Computed values

Q: What does HSE06 hybrid DFT give for a neutral Ag-on-Sr antisite in SrAg2Te2 in I4/mmm (25-atom cell)?
A: The computed largest energy gap near the Fermi level is 0.694 eV and the computed E_LUMO − E_HOMO is 0.000 eV.

Q: What does HSE06 hybrid DFT give for the (110) surface plane of Mg2ZrTi in P4mm, tetragonal (8.4 Å film)?
A: The workfunction is 3.44 eV.

Q: What does DFT (PBEsol) give for SrPb2Te2Se in C2, monoclinic?
A: The electron band mass is 0.18 m_e.

Task: estimate the r2SCAN meta-GGA result for a neutral Ta vacancy in TaW2Mo in Fm-3m (32-atom cell, from the pure elements).
Answer: energy of formation 4.60 eV

Q: What does r2SCAN+SOC give for the (10-10) surface of YNb2B6 in P6/mmm (9.4 Å film)?
A: The workfunction is 5.02 eV.

Q: What does HSE06 hybrid DFT give for the Hf_Gd defect in GdH2O2Cl in P21/m, monoclinic (1 in 4) (remark: doubtful: the result may owe much to the strain of another method's geometry)?
A: The computed largest energy gap near the Fermi level is 5.105 eV and the computed E_LUMO − E_HOMO is 0.484 eV.

Q: What does TM give for a neutral Ga vacancy (site 6 of 7) in Ga7P3As3Sb in Cm (42-atom cell, from the pure elements) (remark: doubtful: it includes the strain energy of another functional's geometry)?
A: The energy of formation is 3.12 eV.

Task: estimate the DFT (PBEsol) result for the (11-20) surface plane of Fe5Pt in R-3m, rhombohedral (3.9 Å film) (remark: not the ground state).
Answer: electronic DOS in a window of about ±0.2 eV centered on the Fermi energy 0.991 states/eV per atom and max. atomic spin moment ms 2.994 Bohr magnetons

Q: What does BEEF-vdW give for a (110) thin film of WCu4Al3 (about 8 Å thick)?
A: The workfunction is 4.59 eV.

Q: What does HSE12s give for the (100) surface plane of Ba2CuN2 in I4/mmm, tetragonal (8.0 Å film) (remark: doubtful: it includes the strain energy of another functional's geometry)?
A: The γ_surf is 0.67 J/m².

Task: estimate the DFT (PBEsol) result for the neutral Ga_Se defect (next to 1 Co, 1 Ga and 2 V) in V3CoGaSe8 in R3m, rhombohedral (26-atom cell).
Answer: electronic DOS in a window of about ±0.4 eV centered on the Fermi energy 0.567 states/eV per atom, spin polarization near EF -12.86 %, net magnetic moment of the simulation cell (spin only) 5.502 Bohr magnetons and max. atomic spin moment ms 0.928 Bohr magnetons

Q: What does DFT (PBEsol) give for Pd2Se3 in Pbcn, orthorhombic?
A: The electronic DOS in a window of about ±0.4 eV centered on the Fermi energy is 0.498 states/eV per atom.

Q: What does DFT (PBEsol) give for Lu6Al2N in Fm-3m?
A: The cell volume per atom is 21.5 Å³ per atom.

Task: estimate the HISS+SOC result for a neutral Se-on-Te antisite (site 1 of 3) in Pb5CdSe3Te3 in P3m1 (36-atom cell).
Answer: computed largest energy gap near the Fermi level 0.455 eV and computed E_LUMO − E_HOMO 0.455 eV

Task: estimate the HSE06 hybrid DFT result for the (110) surface plane of ScNiAl4 in P21/m, monoclinic (11.4 Å film) (remark: doubtful: it includes the strain energy of another functional's geometry).
Answer: γ_surf 1.72 J/m²

Q: What does HSE06 hybrid DFT give for Ta substituting for Zn in LiNbO3-type ZnSnO3 in R3c (1 in 8)?
A: The computed largest energy gap near the Fermi level is 1.633 eV and the computed E_LUMO − E_HOMO is 0.000 eV.
When undoped ZnSnO3 (R3c) is measured, the band gap is 3.4 eV.

Task: estimate the r2SCAN meta-GGA result for the (11-20) surface plane of MnCuGa in P-6m2, hexagonal (8.1 Å film).
Answer: computed band-gap energy 0.00 eV

Task: estimate the DFT (PBEsol) result for the F_O defect in LaLuCu2O2Se2 in P4mm, tetragonal (1 in 8).
Answer: ΔE_sub 0.86 eV

Q: What does DFT-LDA give for the neutral H_i defect in Sr2FePbO6 in P21/c, monoclinic (40-atom cell) (remark: not the ground state)?
A: The electronic DOS in a window of about ±0.4 eV centered on the Fermi energy is 0.345 states/eV per atom, the spin polarization near EF is -37.95 %, the net magnetic moment of the simulation cell (spin only) is 14.13 Bohr magnetons and the max. atomic spin moment ms is 3.012 Bohr magnetons.

Q: What does DFT (PBEsol) give for the Au_Cu defect in Ti4Rh5Cu in P4/mmm, tetragonal (1 in 4)?
A: The lattice constant a is 3.122 Å, the cell parameter along the c axis is 14.60 Å, the mean dopant–neighbour distance over the 10 closest atoms is 2.712 Å and the ΔV/V (per-atom volumes) is 1.192 %.

Q: What does HISS give for the Cs_Rb defect in Rb2NaHgF6 in I4/m, tetragonal (10% Cs) (remark: doubtful: the average over energy may be far from the value at the Fermi level itself, and can even change the other way)?
A: The electronic DOS in a window of about ±0.4 eV centered on the Fermi energy is 0.228 states/eV per atom.

Task: estimate the EAM (force field) result for TiFe2Co5 in I4/mmm, tetragonal.
Answer: single-crystal elastic constant C44 112.4 GPa, Poisson's ratio (Hill) 0.354, speed of sound (longitudinal, polycrystalline) 5.734 km/s, vt (polycrystal) 2.728 km/s and Debye temperature derived from elastic moduli 400.6 K

Q: What does PET-OMat-S+D3(BJ) (machine-learned potential) give for Mg2HgZnSe4 in I-42m, tetragonal?
A: The frequency of the lowest Γ-point optical mode (negative values denote imaginary frequencies) is 38.01 cm-1.

Task: estimate the r2SCAN meta-GGA result for the Pd_Cu defect (site 3 of 3) in Cu2C3S3 in P-1, triclinic (1 in 8).
Answer: ΔE_sub 0.06 eV

Task: estimate the DFT (PBEsol) result for the neutral V_Se defect (site 2 of 3) in Pb5SSe3Te in Cm, monoclinic (30-atom cell, from the pure elements) (remark: doubtful).
Answer: energy of formation 1.92 eV

Q: What does HSE06 hybrid DFT give for Al substituting for Sn in SnSi7 in P21/m (25% Al)?
A: The electronic DOS in a window of about ±0.4 eV centered on the Fermi energy is 0.042 states/eV per atom.

Task: estimate the DFT (PBEsol) result for Nb2Ir2In in P4/mbm, tetragonal.
Answer: electronic DOS in a window of about ±0.4 eV centered on the Fermi energy 0.517 states/eV per atom

Q: What does AM05 give for Nb3Al2C in P4132, cubic (remark: doubtful: it includes the strain energy of another functional's geometry)?
A: The heat of formation is -0.51 eV atom⁻¹.

Task: estimate the r2SCAN meta-GGA result for the (11-20) surface plane of Ni2Ag2In5Bi in P3m1, trigonal (9.0 Å film).
Answer: computed band-gap energy 0.00 eV

Task: estimate the HSE06 hybrid DFT result for the (110) surface plane of Ti4NiZn in P4/mmm, tetragonal (4.2 Å film).
Answer: workfunction 3.92 eV

Q: What does PET-MAD-S 1.6 (machine-learned potential) give for In4AlP2Sb3 in C2?
A: The Debye temperature derived from elastic moduli is 241.4 K.

Task: estimate the HSE06 hybrid DFT result for the (010) surface plane of BaCuSn in C2/m, monoclinic (4.4 Å film).
Answer: computed band-gap energy 0.00 eV